formula, symmetry, functional, result
cubic BaKO6SnTa, F-43m, DFT-r2SCAN, E_ST(h⁺) 0.39 eV; depth of the hole polaron level 1.38 eV
(111)-oriented monoclinic O12RhSc7 surface, C2/c, DFT-r2SCAN, ionisation energy 4.83 eV